Computed values

According to r2SCAN+U+rVV10, CoKO2 (I-42d) has a density of 3.73 g/cm³ and an energy above competing phases of 23 meV/atom. Experiment gives CoKO2 (tetragonal, P4/nmm) a density of 3.65 g/cm³ (powder, directly measured, not X-ray density). According to DFT-r2SCAN, CrGeTa (P-62m) (spin polarization neglected) has a shear modulus of 112 GPa and a Young's modulus of 287 GPa. According to r2SCAN+rVV10, Cl9Cu3Mo2 (R32) has an energy of formation of -0.88 eV per atom. According to r2SCAN+U, CrF5Hg (C2/c) has an energy to give off F2 of 4.29 eV per molecule and a mass that the first step gives off as F2 of 5.5 %. At the DFT-PBE level, GdCrAlB6 (Imm2) shows a density of 5.82 g/cm³, an energy above competing phases of 62 meV/atom, a cohesive energy of 5.83 eV/atom and a states at Fermi level of 0.25 per eV per atom. At the DFT-PBE level, AgGeLiO3 (P21) shows an energy of formation of -1.38 eV per atom. At the DFT-r2SCAN level, BeMgO2 (Pna21) shows a shear modulus of 81 GPa and a Young's modulus of 209 GPa. According to DFT-r2SCAN, SrAlSiN3 (P21) has a volume of 12.2 Å³ per atom.